When the (01-15) surface of TiNb2C2 (R-3m) is calculated with r2SCAN, the WF is 4.27 eV.
We ran HSE06 on Cd₄OSe₃ (P-43m) and found that its calculated bandgap energy is 0.78 eV.
When L12 Ni3Ge (Pm-3m) is calculated with r2SCAN, the density is 9.37 g cm⁻³, the energy above the lowest-energy combination of other phases is -37 meV per atom, the energy of cohesion is 4.70 eV atom⁻¹ and the DOS at the Fermi level is 0.53 per eV per atom.
We ran HSE06 on Ag₂GaAlS₄ (I-4) (temperature: 300) and found that its maximum directional lattice thermal conductivity κ_lat at T = 300 K (BTE with HSE06 force constants) is 1.38 W/(m·K), its κL,avg (300 K, isotopically pure, BTE, HSE06) is 1.30 W/(m·K), its fraction of the scattering of heat-carrying phonons arising from four-phonon (4ph) processes in an HSE06 Boltzmann transport calculation at 300 K is 28.0 %, its HSE06 BTE mean free path Λ50 at 50% thermal conductivity accumulation at 300 K is 40.6 nm, its phonon thermal conductivity along a at 300 K from the BTE with HSE06 force constants is 1.38 W/(m·K) and its b-axis lattice thermal conductivity at 300 K (HSE06, phonon BTE) is 1.38 W/(m·K).